When tetragonal Cu2 In1 Sb1 (P4/mmm) is calculated with DFT-PBEsol, the formation energy is 0.20 eV per atom.

When B5P2AsSb2 (R3m) is calculated with DFT-r2SCAN, the computed smallest direct gap is 1.018 eV.